Simulation summary

bare 4H-SiC(11-20), Cl atom (in Cl3Si; bonded to Si, and to Si of the surface) of reacted SiCl4 (split into Cl3Si (on C and Si) and Cl (on Si)), coverage 0.93 per nm²
functional: r2SCAN ΔSCF on r2SCAN+rVV10 geometries
remark: not checked against measurements; other products may be lower
ΔBE(Cl 2p3/2) vs. Cl bonded to Si in SiCl4(g): -0.61 eV
ΔBE_initial(Cl 2p3/2) vs. Cl bonded to Si in SiCl4(g): 1.42 eV
final-state component ΔE_final of the Cl 2p3/2 shift from Cl bonded to Si in SiCl4 gas: -2.03 eV

m-ZrO2, (N(O)–Nb(Zr)) defect complex, charge -1, spin 1/2, on the O site with 4 Zr at a mean 2.21 Å, about C1 symmetry, nucleus: Zr with 7 O at 2.05 to 2.28 Å, 3.43 Å from the atom with the most spin
functional: DD-PBE0 on HSE06 geometries
remark: hardly checked against measurements for such a metal; the isotropic part is numerically unsure by about 3 MHz; the isotropic part lacks core polarization
⁹¹Zr Fermi contact term A_iso: -8.97 MHz

ZB InAs, Mo(In), charge state +1, 2 unpaired electrons, free-carrier scattering neglected, defect concentration 1 × 10²⁰ cm⁻³
functional: PBEsol (partly with r2SCAN force constants) + T-matrix and Boltzmann transport
remark: the same calculation in r2SCAN missed its lab check on dopants that give free carriers; leaves out scattering by the defect's spin or reorientation; the host's gap nearly or wholly closes in this functional
mean inverse phonon lifetime at 0.5 THz from the defect mass difference alone: 0.0021 ns⁻¹
mean inverse phonon lifetime at 1 THz from the defect mass difference alone: 0.069 ns⁻¹
mean inverse phonon lifetime at 1.5 THz from the defect mass difference alone: 1.6 ns⁻¹
mean inverse phonon lifetime at 2 THz from the defect mass difference alone: 1.9 ns⁻¹

the reaction Al(CH3CH(CH2)CH3)3Cl* → Al(CH3CH(CH2)CH3)2Cl* + CH3CH(CH2)CH3* on Al-terminated Ni2Al3(10-11)
functional: RPBE//rev-vdW-DF2
remark: an earlier saddle may be higher
forward activation barrier from the adsorbed reactant: 0.35 eV

unpassivated Pd(111) surface, reaction AlMe3 → AlMe2* + Me* (dissociative adsorption), 1.05 nm² supercell
functional: transition-state theory on r2SCAN+rVV10
remark: this method missed its lab check on barriers; r2SCAN+rVV10's magnetism here may be an artefact
log10 k (s⁻¹) for barrier crossing from the adsorbed state, 100 °C: 11.7
log10 k (s⁻¹) for barrier crossing from the adsorbed state, 200 °C: 11.9
log10 k (s⁻¹) for barrier crossing from the adsorbed state, 300 °C: 12.1
log10 k (s⁻¹) for barrier crossing from the adsorbed state, 400 °C: 12.2

gaseous Rh(hfac)(CO)2, name: dicarbonyl(hexafluoroacetylacetonato)rhodium
functional: G0W0@ωB97X-D3(BJ)//ωB97X-D3(BJ)
remark: not checked against measurements
binding energy of occupied level 25 counted down from the HOMO, degenerate levels counted once: 20.6 eV
binding energy of occupied level 26 counted down from the HOMO, degenerate levels counted once: 21.2 eV
binding energy of occupied level 27 counted down from the HOMO, degenerate levels counted once: 22.3 eV
binding energy of occupied level 28 counted down from the HOMO, degenerate levels counted once: 24.0 eV
binding energy of occupied level 29 counted down from the HOMO, degenerate levels counted once: 24.8 eV
binding energy of occupied level 30 counted down from the HOMO, degenerate levels counted once: 25.8 eV

a-In-Ga-O (cation ratio In:Ga = 1:5), O atom (bonded to 1 In and 3 Ga; to 3 Ga without the defect; 2.57 Å from the defect) at interstitial H (charge -1; as H on metal; nearest metals Ga at 1.7 Å, Ga at 1.8 Å, Ga at 2.7 Å, Ga at 3.2 Å and Ga at 3.2 Å)
functional: r2SCAN
remark: such values missed their lab check; a learned potential made the glass; usually not the lowest form at this charge
¹⁷O NMR quadrupolar coupling parameter C_Q: 1.91 MHz
EFG tensor asymmetry: 0.76

ordered In0.25Al0.75P in P-43m, no. 215, Sr(In), ordered alloy, chemical potentials referenced to the elemental phases
functional: HSE06
remark: not checked against measurements
energy of defect formation with the Fermi level at the gap centre: 0.93 eV
most stable charge state with the Fermi level at midgap: -1 e
E_f(q = +3, E_F = E_VBM): 0.93 eV
E_f(q = +2, E_F = E_VBM): 0.93 eV
E_f(q = 0, E_F = E_VBM): 1.50 eV
E_f(q = -1, E_F = E_VBM): 2.13 eV

an O vacancy near the interface of Hf0.5Zr0.5O2/SiO2 on Si(001), 1.1 Å into the amorphous Hf0.5Zr0.5O2 from interface 2, the first interface of SiO2 with Hf0.5Zr0.5O2, at a site bonded to 1 Hf + 2 Zr
functional: HISS
remark: one site in one model; shallow levels aren't counted; a lower structure may be missing
stable charge state at the Si VBM: 2 e
stable charge state at the Si CBM: 0.00 e

a-InGaZnO4 surface at a coverage of 6.9 OH/nm², band of the bend of OH bonded to Ga and In (one mode per cell) at the reacting site before the step O-HfCl3* + H2O → O-HfCl2(OH)* + HCl (earlier: HfCl4 binds at O-H and loses Cl as HCl), 1.2 nm² surface cell
functional: PBEsol
remark: not checked against measurements; one small patch, and a learned potential made the glass; other bonds also changed, which the equation doesn't show; rough, from few k-points
integrated IR absorption intensity per cell, summed over both in-plane polarisations: 150 km/mol

SiCl4* → SiCl3* + Cl* on I-precovered, Si-terminated TaSi2(10-12) (6.5 I/nm²), supercell area of 1.53 nm²
functional: harmonic transition-state theory on RPBE//rev-vdW-DF2
remark: the barrier may be too high, as the path starts above the reactants' lowest state; the surface itself rearranges; the layer rearranges into a higher form than its reference, and a lower one may exist; the search may have missed a lower arrangement of the layer; DFT didn't follow the whole path; may be too fast, as any rise to the separated fragments isn't counted
log10 γ (reaction probability per gas-phase collision with the surface, no blocking by the layer, 300 °C): -40.9

interstitially incorporated Hf in amorphous Ni50Zr50, relaxed from the largest voids, site-averaged
functional: r2SCAN
remark: not checked against measurements; a learned potential made the glass; other atoms move most in some hops
solution energy at the transition state of the lowest-barrier hop (bulk Hf reference): 1.49 eV